When tetragonal La$_2$Pd$_3$CuSb$_4$ (No. 115) is calculated with DFT (r2SCAN), the reflectance (450 nm) is 49 %, the reflectance (550 nm) is 49 %, the reflectance (633 nm) is 49 % and the reflectance (650 nm) is 49 %.
We ran DFT (r2SCAN) on monoclinic Pt$_3$AgZn$_6$ (No. 11) and found that its mean Bader basin volume (Pt) is 19.3 Å³, its mean Bader basin volume (Ag) is 16.7 Å³ and its mean Bader basin volume (Zn) is 11.6 Å³.